First-principles data

Ba3Ir4Ge4 (No. 217) was studied in r2SCAN, where its N(EF) including spin-orbit coupling equals 0.56 per eV per atom.

ScAu6Si2 (No. 123) was studied in r2SCAN, where its N(EF) including spin-orbit coupling equals 0.31 per eV per atom.

Within r2SCAN+rVV10, CoPtSe4 (No. 10) is found to have a N(EF) including spin-orbit coupling of 0.25 per eV per atom.

Ca6Al2Bi (Immm) was studied in r2SCAN, where its N(EF) including spin-orbit coupling equals 0.64 per eV per atom.

Gd2Cu2Tl (Cmmm) was studied in r2SCAN, where its N(EF) including spin-orbit coupling equals 0.68 per eV per atom.

HfZrBiAs (P-3m1) was studied in r2SCAN, where its N(EF) including spin-orbit coupling equals 0.25 per eV per atom.

Hf2Cu2Zn15 (R-3m) was studied in r2SCAN, where its N(EF) including spin-orbit coupling equals 0.25 per eV per atom and its cohesive energy with SOC equals 2.33 eV per atom.

Na2ZrSnS4 (No. 10) was studied in r2SCAN, where its N(EF) including spin-orbit coupling equals 0.06 per eV per atom.

Within r2SCAN, MgHf2Ti (No. 123) is found to have a N(EF) including spin-orbit coupling of 0.91 per eV per atom and a cohesive energy with SOC of 4.55 eV per atom.

Hf2Zr3In3 (Immm) was studied in r2SCAN, where its N(EF) including spin-orbit coupling equals 0.71 per eV per atom.

Within r2SCAN, YIrAl4 (No. 51) is found to have a N(EF) including spin-orbit coupling of 0.25 per eV per atom and a cohesive energy with SOC of 4.87 eV per atom.

BaPd3Bi (No. 74) was studied in r2SCAN+rVV10, where its N(EF) including spin-orbit coupling equals 0.50 per eV per atom.

ScNiPtZn (I-4m2) was studied in r2SCAN, where its N(EF) including spin-orbit coupling equals 0.34 per eV per atom and its cohesive energy with SOC equals 4.52 eV per atom.

Within r2SCAN, HfZr2C3 (No. 12) is found to have a N(EF) including spin-orbit coupling of 0.13 per eV per atom and a cohesive energy with SOC of 7.70 eV per atom.

Within r2SCAN, Ta2Co2Pd (No. 127) is found to have a N(EF) including spin-orbit coupling of 0.41 per eV per atom.

FeCoIr (No. 107) was studied in r2SCAN, where its N(EF) including spin-orbit coupling equals 0.55 per eV per atom and its cohesive energy with SOC equals 5.32 eV per atom.

SrAu5 (No. 155) was studied in r2SCAN, where its N(EF) including spin-orbit coupling equals 0.26 per eV per atom.

Within r2SCAN, La2Au4InAl3 (No. 115) is found to have a N(EF) including spin-orbit coupling of 0.53 per eV per atom.

Y2RhAu3Al4 (No. 115) was studied in r2SCAN, where its N(EF) including spin-orbit coupling equals 0.53 per eV per atom.

Ta3As (No. 82) was studied in r2SCAN, where its N(EF) including spin-orbit coupling equals 0.46 per eV per atom.

Sr2IrPt3Ga4 (No. 115) was studied in r2SCAN, where its N(EF) including spin-orbit coupling equals 0.38 per eV per atom.

Within r2SCAN+rVV10, GeNbTe4 (No. 36) is found to have a N(EF) including spin-orbit coupling of 0.50 per eV per atom.

Within r2SCAN+rVV10, In4Ga2Bi3 (No. 2) is found to have a N(EF) including spin-orbit coupling of 0.36 per eV per atom.

CaAuSi (No. 187) was studied in r2SCAN, where its N(EF) including spin-orbit coupling equals 0.37 per eV per atom.